We ran DFT (r2SCAN) on the HfO4Ti(0 0 1) surface (space group C2/m) (film thickness 19.6 Å) and found that its specific surface energy is 0.68 J/m2. We ran EAM (force field) on the (100) surface of NiCu6 (space group C2/m) (12.4 Å film) and found that its specific surface energy is 2.22 J/m2. When the As2In3Sb(1 0 0) surface (space group I-4m2) (film thickness 6.6 Å) is calculated with DFT (LDA) (remark: doubtful: it includes the strain energy of another functional's geometry), the specific surface energy is 0.61 J/m2. We ran PET-OMat-S (machine-learned potential) on the orthorhombic NiSiTi(1 0 0) surface (space group Pnma) (film thickness 6.2 Å) and found that its specific surface energy is 2.46 J/m2. We ran MACE-MPA-0+D3(BJ) (machine-learned potential) on the (100) surface of CsCNS (space group Pnma) (11.9 Å film) and found that its specific surface energy is 0.26 J/m2. We ran DFT-PBE on the antiferrodistortive O3SrTi(1 0 0) surface (film thickness 5.6 Å) and found that its specific surface energy is 0.79 J/m2. We ran MACE-MPA-0 (machine-learned potential) on the (10-10) face of greenockite (CdS) (film thickness 14.3 Å) and found that its specific surface energy is 0.30 J/m2. We ran DFT-PBEsol on the Be3Cu(0 0 1) surface (space group C2/m) (film thickness 6.4 Å) (remark: doubtful: it includes the strain energy of another functional's geometry) and found that its specific surface energy is 2.33 J/m2. We ran Buckingham (force field) on the rutile O2Ti(1 1 0) surface (space group P4_2/mnm) (film thickness 6.6 Å) and found that its specific surface energy is 1.72 J/m2. When O2Ti (rutile, P42/mnm) is measured, the mean surface energy is 2.2 J/m² (anhydrous surface). We ran DFT-PBEsol on the (010) surface of ScGaAlN3 (space group Imm2) (4.3 Å film) and found that its specific surface energy is 1.06 J/m2. When the HfO4Si(0 1 0) surface (space group Cmmm) (film thickness 9.8 Å) is calculated with DFT-PBE (remark: doubtful: it includes the strain energy of another functional's geometry), the specific surface energy is 1.39 J/m2. When the Mg2O3Zn(10-10) surface (space group P-3m1) (film thickness 7.8 Å) is calculated with PET-OMAD-S+D3(BJ) (machine-learned potential), the specific surface energy is 3.23 J/m2. We ran PBE+D3(BJ) on the (10-11) surface of trigonal Te (space group P3121) (11.6 Å film) (remark: doubtful: it includes the strain energy of another functional's geometry) and found that its specific surface energy is 0.88 J/m2. We ran SevenNet-0 (machine-learned potential) on the GaIn2P3(1 0 0) surface (space group I-4m2) (film thickness 8.2 Å) and found that its specific surface energy is 0.55 J/m2. When the dhcp Al(0001) surface (film thickness 11.6 Å) is calculated with EAM (force field), the specific surface energy is 0.85 J/m2. Experimentally, Al (Fm-3m) has a mean surface energy of 0.98 J/m² (solid-vapor surface). We ran DFT-PBE on the Al5AsP4(11-20) surface (space group R3m) (film thickness 7.8 Å) and found that its specific surface energy is 0.83 J/m2. We ran DFT-PBEsol on the CCaO2Sc2(1 0 0) surface (space group I4/mmm) (film thickness 3.9 Å) (remark: doubtful: it includes the strain energy of another functional's geometry) and found that its specific surface energy is 0.93 J/m2. When the Pb2SSe(1 0 0) surface (space group P4/nmm) (film thickness 4.2 Å) is calculated with DFT (r2SCAN), the specific surface energy is 0.21 J/m2. We ran DFT-PBEsol on the Cu5Zn(10-10) surface (space group P-3m1) (film thickness 4.4 Å) and found that its specific surface energy is 1.60 J/m2. When the half-Heusler PtSnZr(1 1 0) surface (film thickness 9.1 Å) is calculated with SevenNet-l3i5+D3(BJ) (machine-learned potential), the specific surface energy is 1.69 J/m2. When the (110) surface of PbSn4Se5 (space group I4/mmm) (6.0 Å film) is calculated with DFT-PBE (remark: doubtful: it includes the strain energy of another functional's geometry), the specific surface energy is 0.08 J/m2. When the AgAl3(0 0 1) surface (space group C2/m) (film thickness 4.8 Å) is calculated with PET-OMat-S (machine-learned potential), the specific surface energy is 0.70 J/m2. When the Ge2Pt(0 0 1) surface (space group Pnnm) (film thickness 7.3 Å) is calculated with DFT-PBEsol, the specific surface energy is 1.22 J/m2. When the CVW(1 0 0) surface (space group Pmn2_1) (film thickness 5.9 Å) is calculated with DFT-PBE, the specific surface energy is 3.45 J/m2. When the Cd3Se2Te(11-20) surface (space group P3m1) (film thickness 8.8 Å) is calculated with DFT (LDA) (remark: doubtful: it includes the strain energy of another functional's geometry), the specific surface energy is 0.37 J/m2. When the HNb(0 0 1) surface (space group I4/mmm) (film thickness 9.8 Å) is calculated with DFT-PBEsol, the specific surface energy is 2.75 J/m2. When the (11-20) surface of ferroelectric LiTaO3 (space group R3c) (7.8 Å film) is calculated with DFT (r2SCAN), the specific surface energy is 1.54 J/m2. We ran DFT-PBE on the CdO3Sn(0 0 1) surface (space group C2/m) (film thickness 21.1 Å) (remark: doubtful: it includes the strain energy of another functional's geometry) and found that its specific surface energy is 0.79 J/m2. When the Fe2PdPt(1 0 0) surface (space group I4/mmm) (film thickness 5.7 Å) is calculated with DFT-PBE (remark: doubtful: it includes the strain energy of another functional's geometry), the specific surface energy is 1.95 J/m2. When the Ni2Pd3PtSi3(0 1 0) surface (space group Amm2) (film thickness 15.8 Å) is calculated with MACE-MPA-0 (machine-learned potential), the specific surface energy is 1.70 J/m2. We ran DFT (r2SCAN) on the (110) surface of ZrHfN2 (space group P4/mmm) (4.5 Å film) and found that its specific surface energy is 1.64 J/m2. We ran DFT (r2SCAN) on the B11 AgTi(1 0 0) surface (space group P4/nmm) (film thickness 5.7 Å) (remark: doubtful: it includes the strain energy of another functional's geometry) and found that its specific surface energy is 1.79 J/m2.